DFT results

compound; case; functional; outermost interlayer spacing change (+ expansion, − contraction) [%]
hcp Ru(11-20) with a flat, clean surface; primitive surface cell; r²SCAN; -7.1